Compound, Space group, System, Theory, Calculated band gap [eV], lab value
Fr2K6Te3Se, Fmm2, -, DD-RSH-CAM, 3.44, -
La₃SbBiAs, C2/c, pressurized to 1.5 GPa, HISS+SOC, 0.00, -
ScZrTi₂As₂, I4mm, -, WC, 0.00, -
Zn₃Ga₃Sb₂AsS₃, Cm, -, HSE06 hybrid DFT, 1.06, -
AuAsTe₄, C2/m, uniaxial strain ε = +1.5% along [100], DFT (PBEsol), 0.00, -
SrCu, R-3m, "-3% uniaxial strain along [0001], other dimensions held", HSE06 hybrid DFT, 0.00, -
NiY₂GeO₆, R3̄, -, PBEsol+U, 3.33, -
C₂F₆O₃, P1̄, pressurized to 3 GPa, HSE06+D3(BJ), 7.82, -
NbTa₂Mo₃, Amm2, -, HSE06 hybrid DFT, 0.00, -
Se, C2/m, -, HSE06+D3(BJ), 0.00, Se (P3121): band gap = 1.8 eV (298 K)
RbAsTe₂, R3m, -, GW (G0W0 from r2SCAN), 1.28, -
ordered Ba₀.₅Ca₀.₅Te, R3m, in the unit cell of BaSrTe₂, TASK, 3.09, -
NbWVC₃, Cm, -, DFT (PBEsol), 0.00, -
TiZrTaS₆, P3m1, -, HSE06+D3(BJ), 0.00, -
NaCaP, P6̄2m, -, HSE06@PBE, 2.29, -
Fe₆Ni₃SiGe₂, Imm2, -, HSE06 hybrid DFT, 0.00, -